Within DFT (LDA), Zr3Ti5N4 in Imm2 (remark: doubtful: it includes the strain energy of another functional's geometry) is found to have an energy of mixing from Zr2N and Ti2N in the P42/mnm structure of 44.60 meV/atom.